Calculated properties

Formula & Symmetry & Case & Functional & Remark & Result \\
\hline
Mn2Al5 & R-3m & V substituting for Mn, 1 in 8 & DFT (PBEsol) & - & near-Fermi-level density of states (DOS, window half-width ≈ 0.4 eV) 0.576 states/eV per atom; spin polarization around the Fermi energy -10.61 %; highest spin moment of any atom 0.546 μ_B \\
Rb2In2As2O & C2/m & - & r2SCAN meta-GGA & - & conduction-band effective mass 0.17 m_e \\
BeZn$_{3}$Te$_{4}$ & P$\bar{4}$m2, #115 & phosphorus at the tellurium position (P$_\text{Te}$) (next to 2 Be and 2 Zn), site fraction 1/16 & DFT-LDA & - & theoretical maximum bandgap in the neighbourhood of the Fermi energy 1.503 eV; theoretical energy separation between the highest filled and lowest empty states 0.000 eV \\
WTi2S6 & P-31m & - & HSE06 hybrid DFT & - & near-Fermi-level density of states (DOS, window half-width ≈ 0.4 eV) 0.155 states/eV per atom; spin polarization around the Fermi energy 75.81 %; highest spin moment of any atom 1.305 μ_B \\
Ti$_{2}$PdIn & P4/mmm, #123 & neutral interstitial carbon atom (C$_\text{i}$), relative to the pure elements, supercell of 32 atoms & HSE06 hybrid DFT & doubtful: it includes the strain energy of another functional's geometry & formation energy -1.33 eV \\
Hf$_{3}$PTe$_{3}$(010) & P2$_{1}$/m, #11 & 9.6 Å thick & DFT (PBEsol) & - & theoretical band gap E$_{g}$ 0.00 eV \\
Co3Pt13 & Amm2 & - & r2SCAN meta-GGA & - & near-Fermi-level density of states (DOS, window half-width ≈ 0.4 eV) 1.074 states/eV per atom; spin polarization around the Fermi energy -31.74 %; highest spin moment of any atom 2.335 μ_B \\
CuAsO2 & C2 & - & HLE16 & - & theoretical band gap E$_{g}$ 2.63 eV \\
Mn$_{2}$AlB$_{2}$ MAB phase & Cmmm, #65 & palladium at the aluminum position (Pd$_\text{Al}$), site fraction 1/5 & r²SCAN+rVV10 & doubtful: it includes the strain energy of another functional's geometry & substitution energy -0.02 eV \\
K$_{2}$NaBP$_{2}$ & C2/m, #12 & - & SOGGA & - & formation energy per atom -0.29 eV/atom \\
Y$_{3}$RhGa$_{3}$Sn$_{2}$(10$\bar{1}$0) & P$\bar{6}$2m, #189 & 12.4 Å thick & DFT-LDA & doubtful: it includes the strain energy of another functional's geometry & γ$_{surf}$ 1.12 J m-2 \\
BaCa2Mg9 & R-3m & Ti substituting for Ca, 25% Ti & DFT (PBEsol) & doubtful & highest spin moment of any atom 1.896 μ_B \\
NiAg2Al4 & I4mm & (100) surface, 4.3 Å film & PET-OMat-S (machine-learned potential) & - & γ$_{surf}$ 1.16 J m-2 \\
SrMgPdGe$_{2}$(100) & I$\bar{4}$m2, #119 & 4.3 Å thick & HSE06 hybrid DFT & doubtful: it includes the strain energy of another functional's geometry & γ$_{surf}$ 0.89 J m-2 \\
TiFeP(10$\bar{1}$0) & P$\bar{6}$2m, #189 & 15.3 Å thick & r2SCAN meta-GGA & doubtful: the reference from which the result counts may be unsound & γ$_{surf}$ 2.03 J m-2 \\
Nb$_{3}$Al$_{2}$C & P4$_{1}$32, #213 & gallium at the aluminum position (Ga$_\text{Al}$), site fraction 1/8 & DFT-LDA & - & substitution energy -0.04 eV \\
Li$_{3}$SbO$_{4}$ & P2/c, #13 & - & DFT (PBEsol) & - & formation energy per atom -1.96 eV/atom \\
La$_{2}$S$_{3}$(010) & C2/m, #12 & 12.6 Å thick & PET-MAD-S 1.6 (machine-learned potential) & - & γ$_{surf}$ 0.49 J m-2 \\
HfTiMo$_{2}$N$_{2}$ & Imma, #74 & - & DFT (PBEsol) & - & cell volume per atom 12.3 Å³ per atom \\
K5LiAs2 & R-3m & - & DFT (PBEsol) & - & conduction-band effective mass 0.13 m_e \\
IrPTe & Pca21 & - & r2SCAN meta-GGA & - & cell parameter a 6.065 Å; b-axis length 6.100 Å; c lattice constant 6.056 Å \\
NbMo$_{4}$ & I4/m, #87 & - & rev-vdW-DF2 & - & near-Fermi-level density of states (DOS, window half-width ≈ 0.2 eV) 0.540 states/eV per atom \\
SnSe & P2$_{1}$/m, #11 & - & rVV10 & - & conduction-band effective mass 0.21 m_e \\
Ta$_{5}$GaB$_{2}$ & Fmmm, #69 & - & DFT (PBEsol) & - & near-Fermi-level density of states (DOS, window half-width ≈ 0.4 eV) 0.464 states/eV per atom \\
HfPdCuIn & F$\bar{4}$3m, #216 & - & DFT (PBEsol) & without LO-TO splitting & ω$_{max}$(Γ) 162 cm-1 \\
Sc$_{3}$IrRh$_{2}$Sn$_{3}$(10$\bar{1}$0) & P$\bar{6}$2m, #189 & 12.8 Å thick & r²SCAN+SOC & doubtful: it includes the strain energy of another functional's geometry & γ$_{surf}$ 1.46 J m-2 \\
ZrSn2SSe5 & Cm & neutral Sn vacancy (next to 6 Se), 27-atom cell, from the pure elements & r²SCAN+D3(BJ) & doubtful: the cell, or its vacuum, may be too small for this result & formation energy 3.72 eV \\
VCu$_{3}$O$_{6}$(100) & Cmc2$_{1}$, #36 & 7.9 Å thick & HSE06 hybrid DFT & - & highest spin moment of any atom 0.780 μ_B \\
Bi2Si3O9 & P63/m & Rh substituting for Bi, 1 in 4 & HSE06 hybrid DFT & - & theoretical maximum bandgap in the neighbourhood of the Fermi energy 3.565 eV; theoretical energy separation between the highest filled and lowest empty states 3.565 eV \\
Co$_{3}$Cu & Pmmn, #59 & - & r2SCAN meta-GGA & - & formation energy per atom 0.07 eV/atom \\
La2Pd3ZnGe4 & P-4m2 & - & optB88-vdW & - & near-Fermi-level density of states (DOS, window half-width ≈ 0.4 eV) 0.427 states/eV per atom \\
Ti$_{9}$NbZn$_{2}$ & P4/mmm, #123 & hafnium at the titanium position (Hf$_\text{Ti}$) (site 2 of 4), site fraction 1/18 & r²SCAN+SOC & - & near-Fermi-level density of states (DOS, window half-width ≈ 0.4 eV) 1.214 states/eV per atom \\